Within DFT-PBEsol, MgZn2Se3 (Cm) is found to have a m_e* of 0.12 m_0.
KCsS (P63/mmc) was studied in DFT (r2SCAN), where its m_e* equals 0.33 m_0.
Within DFT (LDA), Li2Se3Si (Cc) is found to have a m_e* of 0.36 m_0.
RbInS2 (rubidium indium sulfide) (R-3m) was studied in mTASK, where its m_e* equals 0.51 m_0.
CaAgSI (R-3m) was studied in DFT (LDA), where its m_e* equals 0.31 m_0.
RbSe4TeTl (Cm) was studied in DFT-PBEsol, where its m_e* equals 0.21 m_0.
S2TeY2 (P-3m1) was studied in DFT-PBEsol, where its m_e* equals 0.60 m_0.
KLaSTe (R3m) was studied in DFT (r2SCAN), where its m_e* equals 0.67 m_0.